First-principles data

cubic GeSi$_{7}$ in P$\bar{4}$3m, biaxially strained by -3.6% in the (001) plane by PET-MAD-S 1.6 (machine-learned potential) (remark: without LO-TO splitting) → maximum zone-center phonon frequency (no LO-TO splitting) 530 cm-1
ZrHfSe4 in P-4m2 by DFT-PBE → calculated E$_{g}$^dir 0.328 eV